| Crystal | Space group | Method | Result |
|---|---|---|---|
| Sn2HfS2Se4 | No. 156 | PET-OMAD-S+D3(BJ) (machine-learned potential) | lowest optical phonon at the zone centre (negative if imaginary) 24.32 cm⁻¹ |
| Na2O | Fm-3m | WC | theoretical smallest direct gap 2.096 eV |